## hydroxylated (-111) surface of monoclinic HfO2 (2.3 terminal OH/nm², 2.3 bridging OH/nm², 2.3 H2O/nm²), surface Hf atom (bonded to 6 O, and to F of the adsorbate; 1.9 Å below the adsorbate-free surface's top heavy atom; one of 2 alike) beside reacted NF3 (split into FNO (with O from the slab, with no bond to the surface) and 2 × F (on Hf)), surface coverage 0.76 nm⁻²
r²SCAN on r²SCAN+rVV10 geometries results
remark: other products may be lower
ground-state q_Bader(Hf): 2.68 e
final-state Bader charge of Hf, including the core-hole charge: 2.86 e
spread of initial-state Hf 4f7/2 binding-energy shifts over like sites (maximum minus minimum): 0.29 eV